DFT results

r2SCAN+rVV10 run on Ag2ZnGeTe4 [I-42m] finished: net magnetization = 0.00 μB per atom